Calculated properties

## gaseous ZnMe2(NH2Me)
PBE0-D3(BJ) results
distance from the central Zn to the ligand C atom: 1.953 Å
distance from the central Zn to the ligand N atom: 2.346 Å
IAO charge on the central Zn: 1.23 e
q_Bader(Zn), central atom: 0.86 e

## gas-phase formation of Zn(C₂H₅)(SiH₃) and SiH₃CH₂CH₃ from Zn(C₂H₅)₂ and Si₂H₆ by silylation
ωB97X-D3(BJ) results
Zn–C interatomic distance for the bond that reacts in the first reactant: 1.96 Å
Mayer bond index for the Zn-C bond that reacts in the first reactant: 0.97
Hirshfeld charge of Zn in the first reactant: 0.48 e
r_Si–Si (reacting bond, reactant 2): 2.33 Å
second-reactant Si–Si Mayer bond order for the bond that reacts: 0.95
Hirshfeld partial charge on Si at the reaction site of the second reactant: 0.2 e

## gaseous ZnEt(NMe2), name: (dimethylamido)(ethyl)zinc
ωB97X-D3(BJ) results
zinc–carbon distance (centre to ligand): 1.940 Å
Zn–N interatomic distance: 1.817 Å
bond angle ∠(C–Zn–N): 180 degrees

## gaseous ZnMe(NHtBu)⁺, doublet, cation of: (tert-butylamido)(methyl)zinc
ωB97X-D3(BJ) results
zinc–carbon distance (centre to ligand): 1.913 Å
Zn–N interatomic distance: 1.947 Å
bond angle ∠(C–Zn–N): 180 degrees

## gaseous Zn(iPr)2⁻, doublet, anion of: diisopropylzinc
ωB97X-D3(BJ) results
remark: the ion is at best metastable
zinc–carbon distance (centre to ligand): 2.048 Å
C–Zn–C angle: 125 degrees

## gaseous ZnMe(NEt2), name: (diethylamido)(methyl)zinc
ωB97X-D3(BJ) results
zinc–carbon distance (centre to ligand): 1.932 Å
Zn–N interatomic distance: 1.825 Å
bond angle ∠(C–Zn–N): 180 degrees

## gaseous ZnMe(NHtBu)
PBE0-D3(BJ) results
distance from the central Zn to the ligand C atom: 1.911 Å
distance from the central Zn to the ligand N atom: 1.804 Å
IAO charge on the central Zn: 1.25 e
q_Bader(Zn), central atom: 0.93 e

## gaseous ZnEt(OH), name: ethyl(hydroxo)zinc
ωB97X-D3(BJ) results
zinc–carbon distance (centre to ligand): 1.932 Å
Zn–O interatomic distance: 1.784 Å
bond angle ∠(C–Zn–O): 176 degrees

## gaseous ZnMeCl⁻, doublet, anion of: chloro(methyl)zinc
ωB97X-D3(BJ) results
Zn–C interatomic distance: 2.036 Å
Zn–Cl interatomic distance: 2.317 Å
bond angle ∠(C–Zn–Cl): 117 degrees

## gaseous Zn(nBu), name: butylzinc
ωB97X-D3(BJ) results
zinc–carbon distance (centre to ligand): 2.048 Å

## gaseous ZnMe(OMe)⁻, doublet, anion of: methoxo(methyl)zinc
ωB97X-D3(BJ) results
remark: the ion is at best metastable
zinc–carbon distance (centre to ligand): 2.026 Å
Zn–O interatomic distance: 1.895 Å
bond angle ∠(C–Zn–O): 124 degrees

## gaseous ZnMe(SMe)
PBE0-D3(BJ) results
distance from the central Zn to the ligand C atom: 1.920 Å
distance from the central Zn to the ligand S atom: 2.155 Å
IAO charge on the central Zn: 1.17 e
q_Bader(Zn), central atom: 0.83 e

## first-order saddle point on the gas-phase protolysis pathway from Zn(C₂H₅)₂ + HI to Zn(C₂H₅)I + C₂H₆, singlet pathway
ωB97X-D3(BJ) results
distance between the Zn and C atoms of the bond being broken: 2.06 Å
Mayer bond order for the Zn-C bond being cleaved: 0.74
distance between the H and I atoms of the bond being broken: 1.79 Å
Mayer bond order for the H-I bond being cleaved: 0.63
distance between the Zn and I atoms of the bond being made: 2.94 Å
Mayer bond index for the forming Zn-I bond: 0.29

## the gas-phase protolysis Zn(C2H5)2 + HI → Zn(C2H5)I + C2H6
ωB97X-D3(BJ) results
Zn–C interatomic distance for the bond that reacts in the first reactant: 1.96 Å
Mayer bond index for the Zn-C bond that reacts in the first reactant: 0.97
Hirshfeld charge of Zn in the first reactant: 0.48 e
H–I bond length (reacting bond, second reactant): 1.61 Å
H-I Mayer BO (reacting bond, reactant 2): 0.99

## gaseous ZnMe(NC4H8)⁻, doublet, anion of: methyl(pyrrolidino)zinc
ωB97X-D3(BJ) results
remark: the ion is at best metastable
zinc–carbon distance (centre to ligand): 2.031 Å
Zn–N interatomic distance: 1.926 Å
bond angle ∠(C–Zn–N): 123 degrees

## gaseous Zn(nPr)2
PBE0-D3(BJ) results
distance from the central Zn to the ligand C atom: 1.944 Å
IAO charge on the central Zn: 1.14 e
q_Bader(Zn), central atom: 0.80 e